DFT results

ordered Hf0.8Zr0.2C (space group No. 139), neutral Hf vacancy (V_{Hf}) (site 2 of 2), 50-atom cell, from the pure elements; PET-OMAD-S (machine-learned potential); formation energy: 9.22 eV